{"formula": "Sc3Te4", "sg": "Cmmm", "case": "Cl dopant on a Te site (5-fold site), 1-in-16 replacement", "xc": "PBEsol", "density of electronic states g(E) within roughly 0.4 eV on either side of the Fermi level [states/eV per atom]": 0.424}
{"formula": "Sc2Ni6B", "sg": "Fm-3m", "xc": "HSE06", "remark": "doubtful: the average over energy may be far from the value at the Fermi level itself, and can even change the other way", "density of electronic states g(E) within roughly 0.4 eV on either side of the Fermi level [states/eV per atom]": 0.404}
{"formula": "YCo2Si2", "sg": "I4/mmm", "case": "neutral Co on the Si site, periodic cell with 25 atoms", "xc": "PBEsol", "density of electronic states g(E) within roughly 0.4 eV on either side of the Fermi level [states/eV per atom]": 0.674}
{"formula": "Y6In2O", "sg": "Fm-3m", "xc": "r2SCAN", "density of electronic states g(E) within roughly 0.4 eV on either side of the Fermi level [states/eV per atom]": 0.868}